tetragonal barium titanium oxide (space group P4mm), rhodium on the barium site (RhBa); DD-RSH-CAM (remark: the perfect host is probably unstable at 0 K); nearest-neighbor Rh-O distance (charge state 0) 1.98 Å; off-center distance of the Rh dopant, charge state 0 1.42 Å; nearest-neighbor Rh-O distance (charge state -1) 2.06 Å; off-center distance of the Rh dopant, charge state -1 1.67 Å